First-principles data

B2GP-PLYP-D3(BJ)//ωB97X-D3(BJ) predicts that the gas-phase dissociative ionization e⁻ + NO → N⁺ + O + 2 e⁻ (remark: not checked against measurements) has a thermochemical threshold energy at 0 K of 20.87 eV.
r2SCAN+rVV10 predicts that the HfI₄/amorphous SiO₂ adsorption system, dried surface with strained, exposed silicon and 1.4 free OH per nm² (coverage 0.69 per nm², reacted: its Hf on 1 O, 1 of its I on 1 Si, inserted into a surface bond, and in the surface 1 Si-O bond opened) (remark: this method missed its lab check; one small patch, and a learned potential made the glass; the surface is metastable, as it has a lower form; other products may be lower) has a reactive adsorption energy from the gas (negative if exothermic) of -1.40 eV.
r2SCAN+rVV10 predicts that In adatom on a free-standing 1H-MoS₂ monolayer containing a single top-layer S vacancy (where it lands from below) has a Bader charge of In of 0.73 e, a Hirshfeld moment of In of 0.01 μB, a net spin moment of 1 μB and a shortest In-S distance of 2.84 Å.
r2SCAN-D4//ωB97X-D3(BJ) predicts that the gas-phase dissociative electron attachment e⁻ + AlMe2Br → AlMe2⁻ + Br (remark: not checked against measurements) has a thermochemical threshold energy at 0 K of 3.81 eV.
ωB97M-V/SMD//B3LYP-D4 predicts that the aqueous oxidation of the Si-H bond of SiH(GeH3)F-H (a cluster model of SiGe) by HO2⁻ (3 further explicit waters, etchant at 1 mol/L, multistep oxidation) (remark: this method missed its lab check; the change with temperature is unreliable; probably too high, as this functional overestimates saddles with a long O-O bond) has a Gibbs energy barrier at 80 °C (largest rise from the reactants or any minimum reached first) of 75.6 kJ/mol and a log10 of the Eyring rate per bond in s⁻¹ (80 °C, 1 mol/L of etchant) of 1.7.
ωB97M(2) with measured sublimation enthalpies and rev-vdW-DF2's formation energy of the solid gives the reaction 2 Ni(iPr-dad)2(g) + 1/2 Si2Cl6(g) → Ni2Si(s) + 2 iPr-dad(g) + 2 CH3CHCH2(g) + 2 CH2CCH2(g) + 4 HCN(g) + 5/2 H2(g) + 3 HCl(g) (iPr-dad: 1,4-diisopropyl-1,4-diazabutadiene) (remark: the same calculation in ωB97M-V missed its lab check) a reaction enthalpy at 298 K of 11.18 eV.
PBEsol + Landauer transport gives a contact between two silicon-terminated (111) faces of fluorite-phase CoSi₂ with 27.8 oxygen atoms per square nanometer in between (listed from the bottom up, close-packed rows parallel, the two leads aligned) (remark: the same calculation in r2SCAN missed its lab check on sharp joins of pure metals; an idealized interface; may not be converged; tunneling, so only an order of magnitude; a lower structure may exist) a specific resistance of 12000 fΩ m², a mean electron reflection probability of 100 % and a Landauer conductance per area of 8.355e-05 ×10¹⁵ S/m².
DD-PBE0 predicts that a water molecule taken up intact or as two OH groups by an amorphous oxide of indium, gallium and zinc in the atomic ratio 4:2:3 (mean over sites beside voids) (remark: a learned potential made the glass; not checked against measurements, and a related check on crystals missed) has an energy as two hydroxyls less that as the whole molecule of -0.58 eV.
r2SCAN+rVV10 gives the reaction Mo(CO)6 → Mo(CO)5* + CO at a full inhibitor layer of 2,2,6,6-tetramethyl-3,5-heptanedione (enol) (bound by Hthd + NH2* → C11H19O2* + NH3; 1.7 per nm²), less one molecule per cell, on amorphous Si₃N₄ with 4.3×10¹⁴ cm⁻² NH₂ and 4.3×10¹⁴ cm⁻² NH (1.16 nm² cell) (remark: one patch of a glass that a learned potential made; the reference layer relaxed to a lower form; the slab has a lower form) a Bader charge of the reacting N atom at the transition state of -1.56 e, a Bader charge of the reacting Mo atom at the transition state of 1.43 e and a Bader charge of the reacting C atom at the transition state of 1.13 e.
RPBE gives the Σ61 (650)[001] symmetric tilt grain boundary in fcc Ir (remark: not checked against measurements; the work of separation may be too high; may not be converged) a work of separation of 4.12 J/m².
DFT-r2SCAN gives an ordered alloy with P on 1 of 4 As sites in gallium arsenide (space group F-43m) (neutral Ga4As3P cell of symmetry P-43m, in shear on (111) along [11-2], other stresses relaxed) a volume change (at 21% shear strain) of -0.8 %, a volume change (at 24.5% shear strain) of -1.2 %, a volume change (at 28% shear strain) of -1.7 %, a volume change (at 31.5% shear strain) of -2.3 %, a volume change (at 35% shear strain) of -3.0 % and a volume change (at 38.5% shear strain) of -3.9 %.
r2SCAN-D4//PBE0-D3(BJ) gives the gas-phase reaction Si(iBu)4 → SiH(iBu)3 + Me2C=CH2 (remark: not checked against measurements) an activation enthalpy at 298 K (one step) of 313.6 kJ/mol.
LAK on r2SCAN geometries gives a Zn atom (bonded to 4 O; to 5 O without the defect; 3.47 Å from the defect) at an O vacancy (charge 0; the missing O was bonded to 4 Zn; nearest metals Zn at 1.5 Å, Zn at 1.8 Å, Zn at 1.9 Å, Zn at 2.8 Å and Zn at 3.3 Å) in In-Ga-Zn oxide (amorphous, 1:1:4 metal atomic ratio) (remark: such values missed their lab check; a learned potential made the glass) a quadrupole coupling C_Q of ⁶⁷Zn of 41.1 MHz.
PBE0-D3(BJ) gives gaseous ZrCl4(PMe3) a dipole moment of 6.43 D, a HOMO energy of -7.62 eV, a calculated HOMO-LUMO gap of 5.39 eV, a zero-point energy of 313.5 kJ/mol, a standard entropy at 298 K of 521 J/(mol K) and a harmonic wavenumber of the strongest infrared band of 393 cm-1.
DFT-r2SCAN predicts that diffusion of the Ti vacancy along the coincidence interface of C54 TiSi2(001) with Ru(0001) (matched at 1:3 surface cells, rotated by 29.9°, Ru strained by 2% and 1.4%, with a the shortest axis and c the longest) (remark: this method missed its lab check; an idealized interface) has a segregation energy from the same defect in bulk TiSi2 (negative if bound) of -1.15 eV.
DFT-r2SCAN predicts that Mn substituting for In in bixbyite indium oxide (on the 24d site with 6 O neighbours at a mean 2.19 Å) has a unpaired electrons (charge +2) of 2 and a local moment on the Mn atom (charge +2, in its PAW sphere) of 2.37 μB.
LAK on r2SCAN geometries gives an O atom (bonded to 2 In and 1 Ga; 3.27 Å from the defect) at an O vacancy holding one H (charge -1; as H on metal; the missing O was bonded to 1 In, 1 Ga and 2 Zn; nearest metals Ga at 1.9 Å, Zn at 2.0 Å, In at 2.2 Å, Zn at 2.7 Å and Ga at 3.5 Å) in low-density a-InGaZnO₄ model with ρ = 5.53 g·cm⁻³ (remark: such values missed their lab check; a learned potential made the glass; it may ionize in a larger cell; metals trap two of the electrons, and in HSE06 such forms are almost never as stable as charge +1) a quadrupole coupling C_Q of ¹⁷O of 4.24 MHz.
scalar-relativistic r2SCAN gives an isolated neutral Be–Co atom pair (lowest electronic state found, classical scattering by the repulsive part of the potential, Co striking Be at rest, by laboratory energy) (remark: not checked against measurements) a nuclear stopping cross section (at 754 eV) of 278 eV Å², a nuclear stopping cross section (at 2262 eV) of 455 eV Å², a nuclear stopping cross section (at 7539 eV) of 640 eV Å² and a nuclear stopping cross section (at 22618 eV) of 765 eV Å².
B2GP-PLYP-D3(BJ)//ωB97X-D3(BJ) predicts that the gas-phase dissociative ionization e⁻ + As(O)H2 → AsH2⁺ + O + 2 e⁻ (remark: not checked against measurements) has a thermochemical threshold energy at 0 K of 12.51 eV.
optB88-vdW//rev-vdW-DF2 gives CHCHC* → CHC* + CH* on Al/Sc-terminated Al₃Sc(111) (remark: the same calculation in rev-vdW-DF2 missed its lab check; the saddle has no imaginary mode on a rigid slab) an activation barrier from the adsorbed reactant of 1.38 eV.
rev-vdW-DF2 with HSE06 band edges predicts that substitutional Be in carbon (space group Fd-3m) (with the pure elements as reservoirs) (remark: an unsure finite-size correction; not checked against measurements) has a formation energy with Fermi level in mid gap of 3.52 eV and a most stable charge with Fermi level in mid gap of -2 e.
RPBE on r2SCAN+rVV10 geometries gives Re adatom on free-standing 1L 1H-MoS₂ with one top-face S atom exchanged for O (remark: not checked against measurements) a barrier to pass through the sheet from its deepest site of 3.27 eV.
PBE0-D3(BJ)//ωB97X-D3(BJ) predicts that the gas-phase dissociative ionization e⁻ + WCp2H → WCp2⁺ + H + 2 e⁻ (remark: not checked against measurements) has a thermochemical threshold energy at 0 K of 8.71 eV.
one-shot HSE06 on r2SCAN+rVV10 orbitals and geometries predicts that a free-standing (010) film of 8 cation layers cut from polar orthorhombic (Pca21) ZrO2 (polar axis c, with 2 × (O replaced by 2 F) on each face per 27 Å² cell) (remark: not checked against measurements) has a surface energy (mean of both faces, relative to the crystal and free HF and H2O at 0 K) of -1.08 J/m2, an energy relative to the bulk monoclinic (P21/c) phase and free HF and H2O at 0 K of -164.7 meV per cation, an energy of the crystal that it was cut from relative to the bulk monoclinic (P21/c) phase of 62.4 meV per cation, an energy change from the bare film (per O replaced by 2 F, taking up HF and giving off H2O, negative if favorable) of -2.372 eV and a change in ionisation energy from the bare film (from the bulk band edge, mean of both faces) of 0.28 eV.